{"formula": "ScBiO₃", "sg": "P2₁/c", "case": "(001) surface, 7.5 Å slab", "xc": "HISS", "ionization potential (IP) [eV]": 6.88}
{"formula": "Hf₅Ti₃C₈", "sg": "C2/m", "xc": "MS-PBEl", "remark": "doubtful: it includes the strain energy of another functional's geometry", "enthalpy of formation [eV/atom]": -0.43}